formula & space group & system & functional & remark & result \\
\hline
Al1 Cd4 In1 Si2 Sr2 & C2, monoclinic & - & PBEsol & - & lowest optical phonon at the zone centre (negative if imaginary) 48.99 cm⁻¹ \\
O1-NiO2 & P-3m1, trigonal & +1.5% [11-20]/[0001] shear strain & LDA+U & doubtful: it relaxed to a cell whose proportions differ from the given one's by over 8% & lowest optical phonon at the zone centre (negative if imaginary) 552.4 cm⁻¹ \\
BaMgCuAs2 & I-4m2 & - & PBEsol & - & lowest optical phonon at the zone centre (negative if imaginary) 85.86 cm⁻¹ \\
Ti-In compound Ti3In & I4/mmm, tetragonal & - & LDA & - & lowest optical phonon at the zone centre (negative if imaginary) 133.9 cm⁻¹ \\
Mo-Pt-Al compound MoPtAl2 & P4/mmm, tetragonal & -1% equibiaxial strain in (001) & HSE06 & - & lowest optical phonon at the zone centre (negative if imaginary) 98.60 cm⁻¹ \\
Cd2 S1 Te3 Zn2 & C2, monoclinic & - & MACE-MPA-0 (machine-learned potential) & - & lowest optical phonon at the zone centre (negative if imaginary) 46.36 cm⁻¹ \\
Mg5 S1 Se4 & R3m, rhombohedral & - & PET-OMat-S (machine-learned potential) & - & lowest optical phonon at the zone centre (negative if imaginary) 35.56 cm⁻¹ \\
indium gallium nitride In2Ga3N5 & R3m, rhombohedral & - & PBEsol & - & lowest optical phonon at the zone centre (negative if imaginary) 57.71 cm⁻¹; mean lattice thermal conductivity at 300 K 53.22 W/(m K); lattice thermal conductivity across the c axis at 300 K 65.04 W/(m K); mean lattice thermal conductivity at 300 K with a single isotope of each element 56.64 W/(m K) \\
potassium lutetium indium oxide K2LuInO4 & P2/m, monoclinic & - & PBEsol & - & lowest optical phonon at the zone centre (negative if imaginary) 101.5 cm⁻¹; mean electronic relative permittivity 3.880; long-wavelength refractive index (mean over directions) 1.970 \\
Ta2NbSi & Ama2 & +1% biaxial strain in the (010) plane, other dimensions held & PBEsol & - & lowest optical phonon at the zone centre (negative if imaginary) -39.76 cm⁻¹ \\
As3 Ga5 In1 Sb3 & P3m1, trigonal & +0.8% equibiaxial strain in (0001) & r2SCAN & - & lowest optical phonon at the zone centre (negative if imaginary) 32.10 cm⁻¹ \\
Mg5ZnSe2Te4 & P3m1 & - & PET-OMAD-S (machine-learned potential) & - & lowest optical phonon at the zone centre (negative if imaginary) 19.18 cm⁻¹ \\
barium cadmium bismuth hydride BaCdBiH & P3m1, trigonal & - & PBEsol & - & lowest optical phonon at the zone centre (negative if imaginary) 79.63 cm⁻¹ \\
manganese rhodium fluoride MnRhF6 & R-3, rhombohedral & - & PBEsol & not the ground state & lowest optical phonon at the zone centre (negative if imaginary) 114.0 cm⁻¹ \\
CdZn2S2Se & C222 & +1% biaxial strain in the (001) plane & PET-MAD-S 1.6 (machine-learned potential) & - & lowest optical phonon at the zone centre (negative if imaginary) 36.59 cm⁻¹ \\
CaCoPtO6 & P312 & - & PBEsol & - & lowest optical phonon at the zone centre (negative if imaginary) 158.7 cm⁻¹ \\